Within r²SCAN+rVV10, the band of the bend of SiH bonded to three Si (6 modes per cell) at the reacting site before the step Si-H* + Hf(NEt2)4 → Si-Hf(NEt2)3* + HNEt2 on Si(100)-(2×1), with one H on each dimer atom (1.2 nm² cell) (remark: not checked against measurements) is found to have an infrared intensity (per cell, field normal to the surface) of 0.6 km/mol. Within rev-vdW-DF2, the band of the wag of NH2 bonded to Hf and Si (the lower in wavenumber of 2 such; one mode per cell) at the reacting site before the step N-HfCl2(NH2)* + NH3 → N-HfCl(NH2)2* + HCl (earlier: HfCl4 binds at N-H and loses Cl as HCl, then NH3 replaces the grafted group's Cl with NH2, releasing HCl) on β-Si3N4(0001) with 6.0 NH2 and 6.0 NH per nm² (1.5 nm² cell) (remark: not checked against measurements) is found to have an infrared intensity (per cell, field normal to the surface) of 53 km/mol. The band of the Hf-N stretch of NH2 bonded to two Hf (one mode per cell) at the reacting site after the step N-H* + MoO2Cl2 → N-MoO2Cl* + HCl on monoclinic HfO$_{2}$(001) surface after amination, with 3.8 bridging NH$_{2}$ per nm² and 3.8 bridging OH per nm² (1.1 nm² cell) was studied in PBEsol (remark: not checked against measurements; the product may have lower forms; less sure, as it couples to atoms that were held; rough, from few k-points), where its infrared intensity (per cell, summed over both in-plane directions) equals 72 km/mol. The band of the umbrella of CH3 bonded to C (2 modes per cell) at the reacting site after the step O-HfCl3* + iPrOH → O-HfCl2(OiPr)* + HCl (earlier: HfCl4 binds at O-H and loses Cl as HCl) on α-cristobalite SiO2(101) with 4.9 single silanols per nm² (1.6 nm² cell) was studied in PBEsol (remark: not checked against measurements; another conformer than in r2SCAN+rVV10; the product may have lower forms; rough, from few k-points), where its infrared intensity (per cell, summed over both in-plane directions) equals 37 km/mol. The band of the symmetric C-H stretch of CH3 bonded to three Mo (one mode per cell) at the reacting site before the step Me* → CH2* + H* (earlier: Me is adsorbed alone) on clean Mo(110) surface (1.1 nm² cell) was studied in PBEsol (remark: not checked against measurements), where its infrared intensity (per cell, field normal to the surface) equals 0.4 km/mol. The band of the skeletal bend at CH bonded to two C and Ru (mixed with the bend of CH bonded to two C and Ru; skeletal bend at Ru bonded to two C and 9 Ru; the 2nd highest in wavenumber of 3 such; one mode per cell) at the reacting site after the step RuCp2 → Ru(C5H5)* + C5H5* on clean Ru(0001) surface (1.0 nm² cell) was studied in r²SCAN+rVV10 (remark: not checked against measurements; the product may have lower forms), where its infrared intensity (per cell, field normal to the surface) equals 0.0 km/mol. The band of the Al-Cl stretch of Cl bonded to Al (one mode per cell) at the reacting site before the step O-H* + O-AlCl2* → (O)2AlCl* + HCl (earlier: AlCl3 monomer binds at O-H and loses Cl as HCl) on amorphous InGaZnO4 with 6.9 OH per nm² (1.2 nm² cell) was studied in PBEsol (remark: not checked against measurements; one small patch, and a learned potential made the glass; other bonds also changed, which the equation doesn't show; rough, from few k-points), where its infrared intensity (per cell, summed over both in-plane directions) equals 7.8 km/mol. The band of the antisymmetric Pt-C stretch of CH3 bonded to Pt (one mode per cell) at the reacting site after the step Pt(MeCp)Me3 → Pt(MeCp)Me2* + Me* on bare Ir(111) (1.0 nm² cell) was studied in PBEsol (remark: not checked against measurements; other bonds also changed, which the equation doesn't show; the product may have lower forms), where its infrared intensity (per cell, field normal to the surface) equals 0.3 km/mol. The band of the Al-O stretch of OH bonded to two Al (3 modes per cell) at the reacting site after the step O-SiMe3* + Al2Me6 → O-Al2Me5* + SiMe4 (earlier: SiMe3(NMe2) binds at O-H and loses NMe2 as HNMe2) on (0001)-oriented α-Al$_{2}$O$_{3}$ with a hydroxylated surface (15.3 bridging OH sites/nm²) (1.4 nm² cell) was studied in PBEsol (remark: not checked against measurements; the product may have lower forms; less sure, as it couples to atoms that were held; rough, from few k-points), where its infrared intensity (per cell, summed over both in-plane directions) equals 660 km/mol. Within rev-vdW-DF2, the band of the skeletal bend at N bonded to two C and two Rh (mixed with the symmetric Rh-N stretch of N bonded to two C and two Rh; rock of CH3 bonded to N; the higher in wavenumber of 2 such; one mode per cell) at the reacting site before the step NMe2* + H* → HNMe2 (earlier: HNMe2 dissociates at a bond to H) on clean Rh(111) surface (1.0 nm² cell) (remark: not checked against measurements) is found to have an infrared intensity (per cell, field normal to the surface) of 0.0 km/mol. The band of the wag of H bonded to B and Si (mixed with the motion of the slab's own bonds; twist of BH2 bonded to two Si; one mode per cell) at the reacting site after the step B2H6(g) → BH3* + BH3(g) (at the two atoms of one dimer (bare Si and bare Si)) on Si$_{0.25}$Ge$_{0.75}$(001) slab with 2×1 reconstruction and H passivation of the remaining surface sites (2.5 nm² cell) was studied in PBEsol (remark: not checked against measurements; the product may have lower forms), where its infrared intensity (per cell, field normal to the surface) equals 0.0 km/mol. Within r²SCAN+rVV10, the band of the skeletal bend at N bonded to two C and Hf (mixed with the torsion of CH3 bonded to C; skeletal bend at Hf bonded to Ge and three N; the lower in wavenumber of 2 such; one mode per cell) at the reacting site after the step Ge-H* + Hf(NEtMe)4 → Ge-Hf(NEtMe)3* + HNEtMe on Ge(100)-(2×1), with one H on each dimer atom (1.3 nm² cell) (remark: not checked against measurements; the product may have lower forms) is found to have an infrared intensity (per cell, field normal to the surface) of 1.0 km/mol.